Calculated properties

1. hexagonal InAgSr (space group P-62m), (10-10) facet, slab thickness = 20.2 Å: HISS density of states within about 0.2 eV of the Fermi energy 0.482 states/eV per atom
2. Bf-TiB, (100) facet, slab thickness = 6.5 Å: rMS-RPBEl density of states within about 0.2 eV of the Fermi energy 0.625 states/eV per atom
3. TiMoSn (space group I4/mmm): PBEsol density of states within about 0.2 eV of the Fermi energy 0.769 states/eV per atom, Hill-averaged shear modulus G_H 54.30 GPa, Hill Young's modulus E_H 143.0 GPa, C11 222.9 GPa, C12 68.82 GPa, C13 100.3 GPa
4. orthorhombic Y3C (space group Immm), (010) facet, slab thickness = 7.4 Å: r2SCAN density of states within about 0.2 eV of the Fermi energy 0.785 states/eV per atom
5. tetragonal Ag2BaSb2 (space group P4/nmm), (110) facet, slab thickness = 4.8 Å: MS0 density of states within about 0.2 eV of the Fermi energy 0.420 states/eV per atom
6. monoclinic AlInAu3 (space group P2_1/m), (010) facet, slab thickness = 8.5 Å: v2-sregTM (remark: doubtful) density of states within about 0.2 eV of the Fermi energy 0.332 states/eV per atom
7. hexagonal VS (space group P-6m2), (11-20) facet, slab thickness = 6.2 Å: PBEsol density of states within about 0.2 eV of the Fermi energy 0.687 states/eV per atom, spin polarization near E_F 17.98 %, maximum local spin moment 1.317 μ_B
8. monoclinic In5As2Sb3 (space group C2/m), (110) facet, slab thickness = 7.8 Å: TM (remark: doubtful: the cells may differ in a second way, such as a distortion that only some of them made, so their differences needn't come from the stated change) density of states within about 0.2 eV of the Fermi energy 0.198 states/eV per atom
9. hexagonal GaMo2B (space group P6_3/mmc), (11-20) facet, slab thickness = 6.2 Å: r2SCAN density of states within about 0.2 eV of the Fermi energy 0.781 states/eV per atom
10. Mg3Ni2In2 (space group R-3m), (0001) surface, 13.9 Å film: HSE06 density of states within about 0.2 eV of the Fermi energy 0.269 states/eV per atom
11. tetragonal Ni5HfSc4 (space group P4/mmm), (101) facet, slab thickness = 9.2 Å: r2SCAN density of states within about 0.2 eV of the Fermi energy 0.678 states/eV per atom
12. hexagonal ZnCuBa2 (space group P6_3/mmc), (10-11) facet, slab thickness = 11.2 Å: r2SCAN density of states within about 0.2 eV of the Fermi energy 0.934 states/eV per atom